We ran r2SCAN+rVV10 on vacancy-compensated Ga-doped Pca2₁ Hf<sub>0.5</sub>Zr<sub>0.5</sub>O<sub>2</sub>, Ga on 6.25% of cation sites and vacancies on 1.56% of O sites (-2% biaxially strained (001) film, disorder represented by a single Hf<sub>15</sub>Zr<sub>15</sub>Ga<sub>2</sub>O<sub>63</sub> SQS, concerted polarization flip along the tetragonal pathway) and found that its transition-state cell volume normalized per cation site is 32.47 Å³ and its calculated band-gap energy (at the transition state) is 4.10 eV. When wurtzite AlN with Zn on 25% of the cation sites and Si on 25% of the cation sites (stress-free, one quasi-random Al24Zn12Si12N48 cell, lowest unconstrained path found for polarization reversal in 48 formula units) is calculated with r2SCAN+rVV10, the transition-state cell volume normalized per cation site is 21.19 Å³, the (c/a)_TS is 1.642 and the calculated band-gap energy (at the transition state) is 2.21 eV. We ran r2SCAN+rVV10 on zinc blende Al0.83Sc0.17N with In on 4.17% of the cation sites (stress-free, one quasi-random Al38Sc8In2N48 cell) and found that its volume per cation is 22.37 Å³. When AlN:Zn,Si (4.17 and 4.17 cat%, respectively), layered hexagonal structure with the layers fixed flat (zero pressure, one Al<sub>44</sub>Zn<sub>2</sub>Si<sub>2</sub>N<sub>48</sub> SQS) is calculated with r2SCAN+rVV10, the volume per cation is 19.42 Å³ and the ratio of the c to the a lattice parameter is 1.265. We ran r2SCAN+rVV10 on sphalerite-type Al<sub>0.75</sub>Sc<sub>0.25</sub>N with In occupying 2.08% of the cation sublattice (zero pressure, one Al<sub>35</sub>Sc<sub>12</sub>InN<sub>48</sub> SQS) and found that its volume per cation is 22.82 Å³. We ran r2SCAN+rVV10 on tetragonal (P42/nmc) ZrO2 with Al on 6.25% of the cation sites, Si on 3.12% of the cation sites and compensating vacancies on 1.56% of the O sites (stress-free, one quasi-random Zr29Al2SiO63 cell) (remark: the tetragonal cell is distorted, and is tetragonal only on average) and found that its volume per cation is 33.24 Å³. We ran r2SCAN+rVV10 on wurtzite AlN with Lu on 8.33% of the cation sites ((0001) film at 0% biaxial strain, one quasi-random Al44Lu4N48 cell, lowest unconstrained path found for polarization reversal in 48 formula units) and found that its transition-state cell volume normalized per cation site is 21.85 Å³, its (c/a)_TS is 1.605 and its calculated band-gap energy (at the transition state) is 4.01 eV. When cubic rocksalt (B1) GaN with zinc and silicon substituting 12.5% and 12.5% of the cations, respectively (zero pressure, one Ga<sub>36</sub>Zn<sub>6</sub>Si<sub>6</sub>N<sub>48</sub> SQS) is calculated with r2SCAN+rVV10, the volume per cation is 18.41 Å³. When sphalerite-type Al<sub>0.75</sub>Sc<sub>0.25</sub>N with Lu occupying 2.08% of the cation sublattice (zero pressure, one Al<sub>35</sub>Sc<sub>12</sub>LuN<sub>48</sub> SQS) is calculated with r2SCAN+rVV10, the volume per cation is 22.86 Å³. When o-HfO<sub>2</sub> (Pca2₁, polar) ((111)-oriented film, 0% biaxial strain) is calculated with r2SCAN+rVV10, the volume per cation is 33.10 Å³, the mean polar displacement of the anions from their fluorite sites is 0.286 Å and the average in-plane stress (positive = tensile, negative = compressive) is 0.0 GPa. We ran r2SCAN+rVV10 on vacancy-compensated Ca-doped Pca2₁ ZrO<sub>2</sub>, Ca on 3.12% of cation sites and vacancies on 1.56% of O sites ((001) film, -1% biaxial strain, one Zr<sub>31</sub>CaO<sub>63</sub> SQS) and found that its volume per cation is 33.61 Å³, its mean polar displacement of the anions from their fluorite sites is 0.284 Å and its average in-plane stress (positive = tensile, negative = compressive) is -4.5 GPa. When wurtzite ZnO with Cd on 33.3% of the cation sites (stress-free, one quasi-random Zn32Cd16O48 cell) is calculated with r2SCAN+rVV10, the volume per cation is 25.97 Å³, the ratio of the c to the a lattice parameter is 1.596 and the average internal structural parameter u is 0.3827. We ran r2SCAN+rVV10 on Mg and Zr co-doped wurtzite AlN (8.33% and 8.33% of cation sites, respectively) ((0001) film, -1% biaxial strain, one Al<sub>40</sub>Mg<sub>4</sub>Zr<sub>4</sub>N<sub>48</sub> SQS) and found that its volume per cation is 21.56 Å³, its ratio of the c to the a lattice parameter is 1.604, its average internal structural parameter u is 0.3829 and its average in-plane stress (positive = tensile, negative = compressive) is -4.3 GPa. We ran r2SCAN+rVV10 on tetragonal (P42/nmc) HfO2 with Si on 12.5% of the cation sites (stress-free, one quasi-random Hf28Si4O64 cell) (remark: the tetragonal cell is distorted, and is tetragonal only on average) and found that its volume per cation is 32.79 Å³. We ran r2SCAN+rVV10 on ZnO, layered hexagonal, buckling suppressed by constraint, Mg dopant on 33.3% of cation sites (in-plane lattice fixed to that of wurtzite (0001) at 0% biaxial strain, one Zn<sub>32</sub>Mg<sub>16</sub>O<sub>48</sub> special quasirandom structure) and found that its volume per cation is 21.25 Å³, its ratio of the c to the a lattice parameter is 1.445 and its average in-plane stress (positive = tensile, negative = compressive) is -21.8 GPa. When polar orthorhombic Hf<sub>0.5</sub>Zr<sub>0.5</sub>O<sub>2</sub> (space group Pca2_1) with 6.25% of the cations replaced by Al and 6.25% by Ta ((001) film, -2% biaxial strain, one Hf<sub>14</sub>Zr<sub>14</sub>Al<sub>2</sub>Ta<sub>2</sub>O<sub>64</sub> SQS) is calculated with r2SCAN+rVV10, the volume per cation is 32.17 Å³, the mean polar displacement of the anions from their fluorite sites is 0.280 Å and the average in-plane stress (positive = tensile, negative = compressive) is -9.3 GPa. When wurtzite AlN with Mg on 25% of the cation sites and Ta on 12.5% of the cation sites ((0001) film at +2% biaxial strain, one quasi-random Al30Mg12Ta6N48 cell) is calculated with r2SCAN+rVV10, the volume per cation is 23.04 Å³, the ratio of the c to the a lattice parameter is 1.505, the average internal structural parameter u is 0.3961 and the average in-plane stress (positive = tensile, negative = compressive) is 5.9 GPa. We ran r2SCAN+rVV10 on Nb,N-codoped t-ZrO<sub>2</sub> (P42/nmc) with 3.12% Nb on the cation sublattice and 1.56% N on the anion sublattice (zero pressure, one Zr<sub>31</sub>NbO<sub>63</sub>N SQS) and found that its volume per cation is 33.57 Å³. When vacancy-compensated La-doped Pca2₁ ZrO<sub>2</sub>, La on 6.25% of cation sites and vacancies on 1.56% of O sites ((001) film, -3% biaxial strain, one Zr<sub>30</sub>La<sub>2</sub>O<sub>63</sub> SQS) is calculated with r2SCAN+rVV10, the volume per cation is 33.25 Å³, the mean polar displacement of the anions from their fluorite sites is 0.271 Å and the average in-plane stress (positive = tensile, negative = compressive) is -12.8 GPa. When polar orthorhombic (Pca21) ZrO<sub>2</sub> with Y on 12.5% of the cation sites and compensating vacancies on 3.12% of the O sites, with the dopants filling adjacent cation planes in turn, normal to the polar phase's b axis (no external stress, supercell composition Zr<sub>28</sub>Y<sub>4</sub>O<sub>62</sub>) is calculated with r2SCAN+rVV10 (remark: the polar phase is strongly distorted), the volume per cation is 34.46 Å³ and the mean polar displacement of the anions from their fluorite sites is 0.179 Å. We ran r2SCAN+rVV10 on non-polar orthorhombic Hf<sub>0.5</sub>Zr<sub>0.5</sub>O<sub>2</sub> (space group Pbcn) co-doped with 3.12 cat.% Lu and 3.12 cat.% Ta (zero pressure, one Hf<sub>15</sub>Zr<sub>15</sub>LuTaO<sub>64</sub> SQS) and found that its volume per cation is 36.69 Å³. When polar orthorhombic (Pca21) ZrO<sub>2</sub> with Ge on 6.25% of the cation sites (on a (111) polar-phase template at 0% epitaxial strain, in its own energetically favored orientation, one Zr<sub>30</sub>Ge<sub>2</sub>O<sub>64</sub> quasirandom configuration) is calculated with r2SCAN+rVV10, the volume per cation is 33.78 Å³ and the average in-plane stress (positive = tensile, negative = compressive) is -0.6 GPa. We ran r2SCAN+rVV10 on NaCl-type AlN with Lu substituting 25% of the cations (zero pressure, one Al<sub>36</sub>Lu<sub>12</sub>N<sub>48</sub> SQS) and found that its volume per cation is 19.31 Å³. We ran r2SCAN+rVV10 on zinc blende AlN with Zn on 33.3% of the cation sites and Ta on 16.7% of the cation sites (stress-free, one quasi-random Al24Zn16Ta8N48 cell) and found that its volume per cation is 22.98 Å³. We ran r2SCAN+rVV10 on vacancy-compensated Pb-doped Pca2₁ HfO<sub>2</sub>, Pb on 6.25% of cation sites and vacancies on 3.12% of O sites (zero stress, single Hf<sub>30</sub>Pb<sub>2</sub>O<sub>62</sub> SQS, homogeneous polarization switching via the tetragonal phase) (remark: the tetragonal structure is distorted) and found that its transition-state cell volume normalized per cation site is 33.77 Å³ and its calculated band-gap energy (at the transition state) is 3.37 eV. We ran r2SCAN+rVV10 on antipolar orthorhombic (Pbca) ZrO<sub>2</sub> doped with 6.25 cat.% Al, charge-compensated by oxygen vacancies on 1.56% of the O sites (on a (001) polar-phase template at -2% epitaxial strain, in its own energetically favored orientation, one Zr<sub>30</sub>Al<sub>2</sub>O<sub>63</sub> quasirandom configuration) and found that its volume per cation is 33.35 Å³ and its average in-plane stress (positive = tensile, negative = compressive) is 0.3 GPa. We ran r2SCAN+rVV10 on Sc-doped wurtzite AlN with Sc on 41.7% of cation sites ((0001) film, -3% biaxial strain, one Al<sub>28</sub>Sc<sub>20</sub>N<sub>48</sub> SQS) and found that its volume per cation is 23.11 Å³, its ratio of the c to the a lattice parameter is 1.616, its average internal structural parameter u is 0.3824 and its average in-plane stress (positive = tensile, negative = compressive) is -8.3 GPa. We ran r2SCAN+rVV10 on La,F-codoped t-HfO<sub>2</sub> (P42/nmc) with 6.25% La on the cation sublattice and 3.12% F on the anion sublattice (zero pressure, one Hf<sub>30</sub>La<sub>2</sub>O<sub>62</sub>F<sub>2</sub> SQS) and found that its volume per cation is 33.83 Å³. When polar orthorhombic (Pca21) HfO<sub>2</sub> with Ti on 18.8% of the cation sites (zero stress, single Hf<sub>26</sub>Ti<sub>6</sub>O<sub>64</sub> SQS cell, homogeneous polarization switching with polar and spacer layers interchanged) is calculated with r2SCAN+rVV10, the transition-state cell volume normalized per cation site is 34.05 Å³ and the calculated band-gap energy (at the transition state) is 3.53 eV. When vacancy-compensated Gd-doped Pca2₁ Hf<sub>0.5</sub>Zr<sub>0.5</sub>O<sub>2</sub>, Gd on 12.5% of cation sites and vacancies on 3.12% of O sites (zero pressure, one Hf<sub>14</sub>Zr<sub>14</sub>Gd<sub>4</sub>O<sub>62</sub> SQS) is calculated with r2SCAN+rVV10, the volume per cation is 34.41 Å³ and the mean polar displacement of the anions from their fluorite sites is 0.238 Å. When polar orthorhombic (Pca21) Hf0.5Zr0.5O2 with Y on 6.25% of the cation sites, Ge on 3.12% of the cation sites and compensating vacancies on 1.56% of the O sites (stress-free, one quasi-random Zr15Hf14Y2GeO63 cell, lowest unconstrained path found for polarization reversal in 32 formula units) is calculated with r2SCAN+rVV10, the transition-state cell volume normalized per cation site is 33.89 Å³ and the calculated band-gap energy (at the transition state) is 4.17 eV. When Al<sub>0.67</sub>Sc<sub>0.33</sub>N, layered hexagonal, buckling suppressed by constraint, B dopant on 12.5% of cation sites (zero pressure, one Al<sub>26</sub>Sc<sub>16</sub>B<sub>6</sub>N<sub>48</sub> SQS) is calculated with r2SCAN+rVV10, the volume per cation is 21.80 Å³ and the ratio of the c to the a lattice parameter is 1.328.